Computed values

formula & space group & case & functional & remark & result \\
\hline
orthorhombic Ag2B & Pnnm & in the Pd2B lattice & r2SCAN+SOC & - & D(E) averaged from about 0.4 eV below to about 0.4 eV above EF 0.454 states/eV per atom \\
cubic V2MoRe & F-43m & in the V2MoCr lattice & DFT-HSE06 & without LO-TO splitting & highest phonon wavenumber at q = 0 (without LO–TO splitting) 354 cm-1 \\